First-principles data

Calculations on an ordered alloy with Y substituting for 1 of 6 Al atoms in aluminum nitride (AlN) (P6₃mc, no. 186) (wurtzite-type, uncharged Al₅YN₆ cell in space group P31m, under pure shear stress along [-12-10] on (10-10), remaining stresses relaxed) with RPBE yield a true shear stress (at 1.4% shear strain) of 1.22 GPa, a true shear stress (at 3.5% shear strain) of 3.01 GPa, a true shear stress (at 7% shear strain) of 5.86 GPa, a true shear stress (at 10.5% shear strain) of 8.42 GPa, a true shear stress (at 14% shear strain) of 10.6 GPa and a true shear stress (at 17.5% shear strain) of 12.2 GPa.

With r²SCAN, we obtain for an ordered alloy with C substituting for 1 of 8 Si atoms in silicon (Si) (Fd-3m, no. 227) (charge-neutral Si₇C cell with P-43m symmetry, sheared on the (111) plane in the [11-2] direction, remaining stresses relaxed to zero) a true shear stress (at 21% shear strain) of 8.28 GPa, a true shear stress (at 24.5% shear strain) of 8.69 GPa, a true shear stress (at 26.5% shear strain) of 8.78 GPa, a true shear stress (at 28% shear strain) of 8.71 GPa and a true shear stress (at 31.5% shear strain) of 8.37 GPa.